DFT results

formula & space group & case & theory & remark & result \\
\hline
GaLu$_{2}$ & I4/mmm & - & MACE-MPA-0 (machine-learned potential) & - & cell volume per atom 24 A^3/atom \\
PbO & Pnma & (100)-plane biaxial strain: -3%, cell clamped out of plane & r²SCAN+rVV10 & - & lowest zone-center optical phonon frequency (negative if imaginary) 18.06 cm-1 \\
B$_{2}$CTe & I$\bar{4}$2d & - & GGA-PBEsol & - & cell volume per atom 11 A^3/atom \\
In2Al2As3Sb & R3m & +3% uniaxial strain along [1-100], other dimensions held & HISS & - & calculated band gap E$_{g}$ 0.5 eV \\
AlCuNiTi & P$\bar{6}$m2 & - & SevenNet-l3i5 (machine-learned potential) & - & lowest zone-center optical phonon frequency (negative if imaginary) 95.86 cm-1 \\
GaZn$_{2}$CuTe$_{4}$ & I$\bar{4}$2m & (100)-plane biaxial strain: +1.6%, cell clamped out of plane & HSE06 & - & calculated direct gap E$_{g}$,dir 1.530 eV; energy difference ΔE with respect to the unstrained lattice 4.829 meV atom⁻¹; ⟨σ$_{∥}$⟩ (tension positive) 1.637 GPa \\
CdSiP2 & I-42d & at 1 GPa & GGA-PBEsol & - & cell volume per atom 21 A^3/atom \\
ordered Mg$_{0.4}$Cd$_{0.6}$Te & R3m & (10$\bar{1}$0)-plane biaxial strain: -3% & GGA-PBEsol & without LO-TO splitting & highest-frequency Γ mode without LO–TO splitting 278 cm-1 \\